Computed values

We ran HSE06 ΔSCF on r2SCAN geometries on a Ge–vacancy defect pair (Ge_{Al}–V_{O}) in corundum (Al2O3) (charge +1, atom: Al with 5 O at 1.83 to 1.93 Å, 2.0 Å from the defect) (remark: such values missed their lab check, which had only other elements) and found that its core-level Al 2p binding-energy shift (relative to the perfect crystal) is 0.54 eV.
We ran r2SCAN+rVV10 on the reaction O-GaMe2* + NH2 → O-GaMe(CH2)* + NH3 (hydrogen abstraction by a radical; following O-H* + GaMe3 → O-GaMe2* + CH4; the grafted Ga is bonded to one O and one OH of the surface) on (101)-oriented alpha-cristobalite SiO2 with a silanol number of 4.9 OH/nm2 (all single silanols) (in-plane supercell area of 1.63 nm²) and found that its highest occupied level of the slab (after the step, with any gaseous product gone, relative to vacuum) is -5.97 eV, its lowest unoccupied level of the slab (after the step, with any gaseous product gone, relative to vacuum) is -2.85 eV and its change in the cell's outward dipole (after the step, with any gaseous product gone, from the surface before the step) is -0.01 e Å.